Simulation summary

Crystal & System & Functional & Remark & Result \\
\hline
hydrogen-occupied oxygen vacancy (one H) in a-In-Ga-Zn-O, metal atomic ratio In:Ga:Zn = 1:2:1 & mean over 3 sites with 1 In + 2 Ga + 1 Zn around the site & hybrid DFT (HSE06) & a learned potential made the glass; not checked against measurements; leaves out levels buried in the valence band; some of its traps are shallow in r2SCAN, and may ionise in a larger cell & filled Kohn-Sham defect level relative to the conduction band minimum (charge -1) -0.98 eV \\
O vacancy capturing one H in amorphous In-Zn-O (In:Zn = 1:5) & site-averaged & hybrid DFT (HSE06) & a learned potential made the glass; not checked against measurements; leaves out levels buried in the valence band, so may be too shallow; some of its traps are shallow in r2SCAN, and may ionise in a larger cell & filled Kohn-Sham defect level relative to the conduction band minimum (charge -1) -0.43 eV \\
hydrogen-occupied oxygen vacancy (one H) in a-In-Ga-Zn-O, metal atomic ratio In:Ga:Zn = 10:1:1 & site-averaged & HSE06 (relaxed in HSE06) & a learned potential made the glass; not checked against measurements; leaves out levels buried in the valence band, so may be too shallow; some of its traps are shallow in r2SCAN, and may ionise in a larger cell & filled Kohn-Sham defect level relative to the conduction band minimum (charge -1) -0.65 eV \\
O vacancy capturing one H in amorphous In-Zn-O (In:Zn = 2:1) & site-averaged & hybrid DFT (HSE06) & a learned potential made the glass; not checked against measurements; leaves out levels buried in the valence band, so may be too shallow; some of its traps are shallow in r2SCAN, and may ionise in a larger cell & filled Kohn-Sham defect level relative to the conduction band minimum (charge -1) -0.49 eV \\
an O vacancy in amorphous In-Ga-Zn oxide (In:Ga:Zn = 3:1:1) & mean over sites & hybrid DFT (HSE06) & a learned potential made the glass; probably too shallow; leaves out levels buried in the valence band, so may be too shallow; some of its traps are shallow in r2SCAN, and may ionise in a larger cell & filled Kohn-Sham defect level relative to the conduction band minimum (charge 0) -0.99 eV \\
H at an interstitial site in amorphous In-Ga-Zn oxide (In:Ga:Zn = 5:1:3 at. ratio) & site-averaged & HISS & a learned potential made the glass; not checked against measurements; leaves out levels buried in the valence band, so may be too shallow; some of its traps are shallow in r2SCAN, and may ionise in a larger cell & filled Kohn-Sham defect level relative to the conduction band minimum (charge -1, as a hydroxyl beside two trapped electrons) -0.95 eV \\
an O vacancy holding one H in amorphous Ga-Zn oxide (Ga:Zn = 5:1) & mean over sites & HISS & a learned potential made the glass; not checked against measurements; leaves out levels buried in the valence band, so may be too shallow & filled Kohn-Sham defect level relative to the conduction band minimum (charge -1) -2.62 eV \\
amorphous InGaZnO4 with an O vacancy & site-averaged (5 sites), O site coordinated by 3 In + 1 Zn & hybrid DFT (HSE06) & a learned potential made the glass; probably too shallow; leaves out levels buried in the valence band; some of its traps are shallow in r2SCAN, and may ionise in a larger cell & filled Kohn-Sham defect level relative to the conduction band minimum (charge 0) -1.51 eV \\
an O vacancy holding one H in amorphous In-Ga-Zn oxide (In:Ga:Zn = 3:1:2) & mean over sites & hybrid DFT (HSE06) & a learned potential made the glass; not checked against measurements; leaves out levels buried in the valence band, so may be too shallow; some of its traps are shallow in r2SCAN, and may ionise in a larger cell & filled Kohn-Sham defect level relative to the conduction band minimum (charge -1) -0.58 eV \\
interstitial H in amorphous In-Ga oxide (In:Ga = 1:2) & mean over sites & HSE06 (relaxed in HSE06) & a learned potential made the glass; not checked against measurements; leaves out levels buried in the valence band, so may be too shallow; some of its traps are shallow in r2SCAN, and may ionise in a larger cell & filled Kohn-Sham defect level relative to the conduction band minimum (charge -1, as a hydroxyl beside two trapped electrons) -1.36 eV \\
interstitial H in amorphous In-Ga-Zn oxide (In:Ga:Zn = 2:1:3) & mean over sites & DD-PBE0 & a learned potential made the glass; not checked against measurements; leaves out levels buried in the valence band, so may be too shallow; some of its traps are shallow in r2SCAN, and may ionise in a larger cell & filled Kohn-Sham defect level relative to the conduction band minimum (charge -1, as a hydroxyl beside two trapped electrons) -1.41 eV \\
oxygen vacancy (V_O) in amorphous indium gallium oxide with In:Ga = 1:5 & site-averaged & HISS & a learned potential made the glass; leaves out levels buried in the valence band, so may be too shallow & filled Kohn-Sham defect level relative to the conduction band minimum (charge 0) -2.63 eV \\
oxygen vacancy (V_O) in amorphous indium gallium oxide with In:Ga = 2:1 & site-averaged & HISS & a learned potential made the glass; leaves out levels buried in the valence band, so may be too shallow; some of its traps are shallow in r2SCAN, and may ionise in a larger cell & filled Kohn-Sham defect level relative to the conduction band minimum (charge 0) -1.47 eV \\
hydrogen-occupied oxygen vacancy (one H) in a-In-Ga-Zn-O, metal atomic ratio In:Ga:Zn = 3:2:1 & site-averaged & DFT (r2SCAN) & a learned potential made the glass; not checked against measurements; leaves out levels buried in the valence band, so may be too shallow; some of its traps are shallow in r2SCAN, and may ionise in a larger cell & filled Kohn-Sham defect level relative to the conduction band minimum (charge -1) -0.20 eV \\
V_O in a-In-Ga-Zn-O (In:Ga:Zn = 1:1:4) & first shell of O site = 4 Zn, mean, n = 4 sites & hybrid DFT (HSE06) & a learned potential made the glass; probably too shallow; leaves out levels buried in the valence band; some of its traps are shallow in r2SCAN, and may ionise in a larger cell & filled Kohn-Sham defect level relative to the conduction band minimum (charge 0) -1.49 eV \\
V_O in a-In-Ga-Zn-O (In:Ga:Zn = 1:3:6) & site-averaged & HISS & a learned potential made the glass; leaves out levels buried in the valence band, so may be too shallow; some of its traps are shallow in r2SCAN, and may ionise in a larger cell & filled Kohn-Sham defect level relative to the conduction band minimum (charge 0) -2.26 eV \\